Calculated properties

r2SCAN meta-GGA gives Ni2ZnB [C2/m] a nickel 3d occupation number per atom of 8.9, a Ni 3d-band center vs. E_F (occupied states) of -2.41 eV, a zinc 3d occupation number per atom of 10, a Zn 3d-band center vs. E_F (occupied states) of -7.62 eV, a boron 2p occupation number per atom of 2.8 and a B 2p-band center vs. E_F (occupied states) of -5.42 eV.